Simulation summary

compound; symmetry; system; method; strain energy per atom [meV/atom]; uniaxial stress (tension positive) [GPa]
hexagonal PbSn₂Si; P6̄m2; -3% strain along [0001], no Poisson relaxation; HSE; 9.792; -3.302
B1 gallium nitride; -; +2% strain along [001], no Poisson relaxation; GFN1-xTB (tight binding); 2.632; 3.344